Formula; System; Theory; Remark; Result
amorphous SiO₂ with 4.1×10¹⁴ OH/cm²; "HfCl4 adsorbed on a full inhibitor layer of (dimethylamino)dimethyl(octyl)silane (bound by SiMe2(nOct)(NMe2) + H* → SiC10H23* + C2H7N; 2.8 per nm²), less one molecule per cell,, in-plane cell area 1.45 nm²"; optB88-vdW//r2SCAN+rVV10; "not checked against measurements; one patch of a glass that a learned potential made; the reference layer relaxed to a lower form; the slab has a lower form"; adsorption energy for molecular (undissociated) adsorption, negative if favourable -0.95 eV
AlN(0001), with NH2 on three in four of the top Al atoms and NH3 on the rest, carrying the product of N-H* + Ru(acac)3 → N-Ru(acac)2* + Hacac; reaction Ru(acac)2* + H2 → RuH(acac)* + Hacac, in-plane cell area 1.00 nm²; HSE06-D3(BJ)//r2SCAN+rVV10; "not checked against measurements; the polar slab has an unscreened field; the precursor's own reaction is doubtful"; reaction energy to the fully separated products, referenced to the separated reactants 0.26 eV